Within r2SCAN+rVV10, rocksalt TmSb is found to have a ρ of 8.55 g/cm^3, an energy relative to the most stable decomposition products of -304 meV/atom and a DOS at the Fermi level of 0.11 per eV per atom.

Within r2SCAN, CaIr2Ge2 (I4/mmm) is found to have a ρ of 10.56 g/cm^3, an energy relative to the most stable decomposition products of -99 meV/atom, a cohesion energy of 5.55 eV per atom and a DOS at the Fermi level of 0.25 per eV per atom.